DFT results

At the RPBE level, a lone Ni atom adsorbed on Ta(110) with both in-plane lattice constants expanded by 1.5% (remark: not checked against measurements) shows an E_d (hopping, easiest direction) of 0.479 eV. At the DFT-PBEsol level, an adsorbed Au monomer on compressively strained W(110) (1.5%, biaxial) (remark: not checked against measurements) shows an E_d (hopping, easiest direction) of 0.255 eV. According to RPBE, a single W adatom on Mo(110) with Mg in a quarter of its top layer (remark: not checked against measurements; the added element's arrangement is assumed) has an E_d (hopping, easiest direction) of 2.200 eV and an E_exch, barrier for swapping with a top-layer atom of 2.038 eV. According to RPBE, a single Ni adatom on Cu(111) under 3% of biaxial compression (remark: not checked against measurements; functionals disagree on its spin) has an E_d (hopping, easiest direction) of 0.026 eV. According to rev-vdW-DF2, an isolated Al adatom on single-layer MoTe₂ (remark: the same calculation in r2SCAN+rVV10 missed its lab check on barriers; the program warned about an electronic state) has an E_d (hopping, easiest direction) of 0.172 eV. At the DFT-PBEsol level, a single Pd adatom on Ag(100) (remark: the same calculation in r2SCAN+rVV10 missed its lab check on barriers) shows an E_d (hopping, easiest direction) of 0.880 eV and an E_exch, barrier for swapping with a top-layer atom of 0.660 eV. At the RPBE level, a single Fe adatom on Rh(100) (remark: the same calculation in r2SCAN+rVV10 missed its lab check on barriers) shows an E_d (hopping, easiest direction) of 0.800 eV and an E_exch, barrier for swapping with a top-layer atom of 1.159 eV. According to DFT-PBEsol, an individual H atom on the (100) surface of Pt (remark: the same calculation in r2SCAN+rVV10 missed its lab check on barriers) has an E_d (hopping, easiest direction) of 0.230 eV. According to r2SCAN+rVV10, a single Fe adatom on bare tetragonal W2N(001), of the β-Mo2N type (remark: this method missed its lab check on barriers; the adatom is only metastable, as it can enter the surface; the adatom is metastable, as it's lower once it enters or rearranges the surface; the slab's magnetism may be an artefact; the surface is metastable, as it has a lower form) has an E_d (hopping, easiest direction) of 1.049 eV. According to DFT-PBEsol, an individual Cl atom on the (0001) surface of Zr (remark: the same calculation in r2SCAN+rVV10 missed its lab check on barriers) has an E_d (hopping, easiest direction) of 0.137 eV. According to DFT-PBEsol, a lone Au atom adsorbed on Ru(0001) with both in-plane lattice constants expanded by 1.5% (remark: not checked against measurements) has an E_d (hopping, easiest direction) of 0.123 eV. According to r2SCAN+rVV10, an individual Co atom on the (110) surface of Al (remark: this method missed its lab check on barriers; the adatom is metastable, as it's lower once it enters or rearranges the surface) has an E_d (hopping, easiest direction) of 0.708 eV, an adatom migration barrier for hopping in the second most favorable direction of 1.735 eV and an E_exch, barrier for swapping with a top-layer atom of 0.471 eV. At the HSE06//r2SCAN+rVV10 level, a Ti adatom on bare MgO(100) (remark: the same calculation in r2SCAN+rVV10 missed its lab check on barriers) shows an E_d (hopping, easiest direction) of 0.646 eV. According to DFT-PBEsol, a single Pt adatom on Au(111) under 1.5% of biaxial tension (remark: not checked against measurements) has an E_d (hopping, easiest direction) of 0.201 eV. According to r2SCAN+rVV10, an adsorbed Al monomer on compressively strained Co(0001) (1.5%, biaxial) (remark: not checked against measurements) has an E_d (hopping, easiest direction) of 0.149 eV. At the rev-vdW-DF2 level, a Ta adatom on bare GaN(10-10) (remark: the same calculation in r2SCAN+rVV10 missed its lab check on barriers; the adatom is metastable, as it's lower once it enters or rearranges the surface; it may sink or react before it hops; assumes that the spin changes freely along the path) shows an E_d (hopping, easiest direction) of 1.967 eV and an adatom migration barrier for hopping in the second most favorable direction of 4.637 eV.